{"compound": "Si dangling bond (Si₂Ge back-bonds) near the interface of SiO2 with Si0.5Ge0.5(001) strained to the Si lattice", "system": "0.8 Å into the Si0.5Ge0.5 from interface 2, total charge 0, reaction: Si-H + NH3 → Si-NH2 + H2", "method": "r²SCAN+rVV10 + transition-state theory with a kT/h prefactor", "remark": "one path at one site in one model; may include a change elsewhere in the stack; not checked against measurements", "log10 of the zero-point-corrected forward rate per second (at 125 °C)": 2.5, "log10 of the zero-point-corrected forward rate per second (at 400 °C)": 7.0, "log10 of the zero-point-corrected reverse rate per second (at 125 °C)": 0.2, "log10 of the zero-point-corrected reverse rate per second (at 400 °C)": 5.6}
{"compound": "vacant O site near the boundary between non-crystalline ZrO2 and non-crystalline Al2O3", "system": "a-Al2O3 side of interface 1, d = 0.1 Å", "method": "HSE06", "remark": "one site in one model; a metastable level; the glass itself may hold the carrier; includes a wider rearrangement of the stack; a lower structure may be missing; this method missed its lab check", "transition level above valence band of amorphous ZrO2 (+2/+1) [eV]": 4.72}
{"compound": "reaction MoO2(acac)2* → MoO(acac)2* + O* on Mo(110) precovered with 4.6 O per nm²", "system": "1.75 nm² cell, acac: acetylacetonate", "method": "rev-vdW-DF2", "remark": "the barrier may be too high, as the path starts above the reactants' lowest state; the saddle has no imaginary mode on a rigid slab", "Mo-O distance in the transition state (breaking bond) [Å]": 2.89, "net Bader charge on the adsorbate in the transition state [e]": -2.53, "zero-point correction to the forward barrier [eV]": -0.02}
{"compound": "Hf", "space_group": "P6_3/mmc, No. 194", "system": "Mg diffusion by exchange with a vacancy, on the Hf sublattice, in a pair with one Hf vacancy", "method": "optB86b-vdW on r²SCAN geometries", "remark": "not checked against measurements", "migration barrier (within the (001) plane) [eV]": 0.90, "upper bound on the migration barrier (in all three dimensions) [eV]": 1.00, "top of the highest hop in which the guest moves (above the lowest guest-vacancy pair) [eV]": 0.81, "solute-vacancy binding energy (positive if they attract) [eV]": 0.02}
{"compound": "Mg-substituted GaSb (F-43m, Ga-site dopant fraction 6.25%, dopant concentration 1.1×10²¹ cm⁻³)", "system": "ordered neutral dopants, r2SCAN+rVV10 lattice parameters of the pristine host, spin-orbit coupling neglected", "method": "r2SCAN", "remark": "the same calculation in HSE06 missed its lab check", "computed change in the band gap on doping (between the host-like band edges) [eV]": 0.074}
{"compound": "nitrogen dangling bond with three Ga neighbours plus an added H atom, near the interface of Si3N4 grown on the polar faces of GaN", "system": "at a depth of 1.0 Å in GaN, measured from interface 2 between its N face (000-1) and Si3N4", "method": "r2SCAN", "remark": "one site in one model; a lower structure may be missing; not checked against measurements", "binding energy (positive if bound) relative to interstitial H 4.9 Å into the GaN (Fermi level at the VBM of GaN) [eV]": 1.63, "binding energy (positive if bound) relative to interstitial H 4.9 Å into the GaN (Fermi level at mid-gap of GaN) [eV]": 2.46, "binding energy (positive if bound) relative to interstitial H 4.9 Å into the GaN (Fermi level at the CBM of GaN) [eV]": 2.46}
{"compound": "antiferrodistortive SrTiO3", "system": "Ag-for-Ti substitution, charge 0, spin 1/2, about C1 symmetry, nucleus: O with 1 Ti at 1.87 Å, 1 Ag at 2.10 Å and 3 Sr at 2.57 to 2.78 Å, 2.1 Å from the atom with the most spin", "method": "HSE06", "remark": "this charge is never the stable one; some of the distortion may be the host's own", "principal ¹⁷O hyperfine value (smallest in size) [MHz]": -51.3, "principal ¹⁷O hyperfine value (middle in size) [MHz]": -51.4, "principal ¹⁷O hyperfine value (largest in size) [MHz]": -156, "core-polarization part of the isotropic ¹⁷O hyperfine coupling [MHz]": 29.7}
{"compound": "a-In–Ga–Zn–O with cation ratio In:Ga:Zn = 1:1:4", "system": "O atom (bonded to 2 In and 1 Ga; 3.15 Å from the defect) at an O vacancy holding one H (charge +1; as H on metal; the missing O was bonded to 1 In and 3 Zn; nearest metals Zn at 1.8 Å, Zn at 1.8 Å, Zn at 2.0 Å, In at 2.4 Å and Ga at 3.6 Å)", "method": "r2SCAN", "remark": "not checked against measurements; a learned potential made the glass; without the cell's charged background, about 0.2 eV higher per unit of positive charge; with the core hole its sign may differ", "initial-state O 1s binding-energy shift (relative to its element's mean in the defect-free film) [eV]": -0.27, "initial-state O 1s binding-energy shift (relative to the same atom without the defect) [eV]": 0.14}